Computed values

r2SCAN+rVV10 run on CaGeBr4 in C2/m finished: convex hull distance ΔE_hull = 10 meV per atom, cohesive energy per atom = 3.45 eV per atom, calculated density = 3.91 g/cc